W(CO)6 adsorbed on hydroxylated hexagonal La2O3(0001), with 10.0 OH per nm², coverage 0.83 per nm², intact
functional: r2SCAN+rVV10
remark: one of several forms of this termination; the surface is metastable, as it has a lower form; a bond of the surface opens
shortest O_ads–La_surf bond distance: 2.53 angstrom
shortest C_ads–O_surf bond distance: 1.31 angstrom
O-H(surf)···O hydrogen bond length (shortest, H···O): 2.14 angstrom
largest change in W-C bond length on adsorption: 0.174 angstrom
largest change in C-O bond length on adsorption: 0.139 angstrom

amorphous phase of In-Ga-Zn-O with 2:1:1 cation stoichiometry, O atom (bonded to 1 In and 3 Zn; 3.11 Å from the defect) at interstitial H (charge +1; as a hydroxyl; nearest metals Ga at 2.5 Å, Zn at 2.6 Å, In at 2.7 Å, Zn at 2.8 Å and In at 3.0 Å)
functional: r2SCAN
remark: not checked against measurements; a learned potential made the glass; includes a lasting rearrangement of the glass; without the cell's charged background, about 0.2 eV higher per unit of positive charge; with the core hole its sign may differ
O 1s binding energy shift in the initial-state approximation, relative to the O mean in the pristine film: 0.14 eV
O 1s binding energy shift in the initial-state approximation, relative to the same atom without the defect: -0.03 eV

amorphous SiBCN with 8% H (modelled as Si28B24N54C8H10), reaction B-N + H2 → B-H + H-N of one molecule with one B-N bond, at one 1.46 Å bond picked for a low transition state, with the attacked B bonded to 1 N and 2 C, and the leaving N to 1 B and 2 Si at angles of 98° and 130° to the bond
functional: PBE0-D3(BJ) on r2SCAN+rVV10 geometries
remark: the glass is a bond-switching model; this glass's gap and easiest reactions may be those of defects; the attacked bond doesn't fully break
calculated Γ-point band gap of the cell at the transition state: 3.76 eV
calculated supercell band gap at Γ in the product state: 3.66 eV

indium gallium oxide (amorphous, 3 In per 1 Ga), O atom (bonded to 3 In at 2.06 to 2.11 Å) (the higher in coupling of 2 such), defect-free, melt-quenched sample 2
functional: LAK on r2SCAN geometries
remark: such values missed their lab check; a learned potential made the glass
C_Q(¹⁷O): 5.14 MHz